{"formula": "monoclinic AsBi2PSc4", "sg": "P2/m, no. 10", "case": "+5.4% shear, axes [010] and [001]", "xc": "HSE06", "density of states within about 0.2 eV of the Fermi level [states/eV per atom]": 0.158, "energy relative to the unstrained cell [meV/atom]": 10.14, "shear stress [GPa]": 2.625}
{"formula": "tetragonal Au4HfMgZn2", "sg": "P4/mmm, no. 123", "xc": "r2SCAN+SOC", "density of states within about 0.2 eV of the Fermi level [states/eV per atom]": 0.355}
{"formula": "L21 AlRu2Ta", "xc": "PBEsol", "density of states within about 0.2 eV of the Fermi level [states/eV per atom]": 0.036, "shear modulus (Hill average) [GPa]": 141.9, "Young's modulus (Hill average) [GPa]": 360.6, "elastic constant C11 [GPa]": 461.6, "elastic constant C12 [GPa]": 162.7, "elastic constant C44 [GPa]": 137.0}
{"formula": "orthorhombic C2NbSi2Ti3", "sg": "Pmm2, no. 25", "xc": "HSE06", "density of states within about 0.2 eV of the Fermi level [states/eV per atom]": 0.376}